Calculated properties

At the DFT (LDA) level, CrPdPt₂ (P4/mmm) shows an enthalpy of mixing ΔH_mix from the Pm3̄m end members CrPt₃ and CrPd₃ of -15.05 meV/atom.